Computed values

At the DFT (LDA) level, the Au$_6$GeBi$_2$(0001) surface [P$\bar{3}$m1] (film 5.8 angstroms in thickness) shows a work function Φ of 5.24 eV.
At the hybrid DFT (HSE06) level, the Co$_3$Pt$_2$Ni$_4$(100) surface [C2/m] (film 11.4 angstroms in thickness) shows a work function Φ of 4.36 eV.
According to r²SCAN+SOC, the HfAuIn(001) surface [Cmcm] (film 8.4 angstroms in thickness) has a work function Φ of 3.93 eV.
According to DFT (r2SCAN), the MgScS$_2$(11$\bar{2}$0) surface [R$\bar{3}$m] (film 10.8 angstroms in thickness) has a work function Φ of 3.15 eV.
At the r²SCAN+SOC level, the Ca$_4$AuSnN$_2$(010) surface [Amm2] (film 3.5 angstroms in thickness) (remark: doubtful: the cells may differ in a second way, such as a distortion that only some of them made, so their differences needn't come from the stated change) shows a work function Φ of 2.66 eV.
At the r²SCAN+rVV10 level, the SrMgSn(010) surface [Pnma] (film 4.9 angstroms in thickness) shows a work function Φ of 2.90 eV.
At the DFT (r2SCAN) level, the CuAuSn(110) surface [F$\bar{4}$3m] (film 10.7 angstroms in thickness) shows a work function Φ of 4.62 eV.
At the DFT (r2SCAN) level, the CrRh$_3$(11$\bar{2}$0) surface [P$\bar{6}$m2] (film 6.6 angstroms in thickness) (remark: doubtful) shows a work function Φ of 4.21 eV.